| Compound | Space group | Theory | Bulk modulus [GPa] |
|---|---|---|---|
| AgAsSnS4 | Imma | PET-OMAD-S (machine-learned potential) | 68 |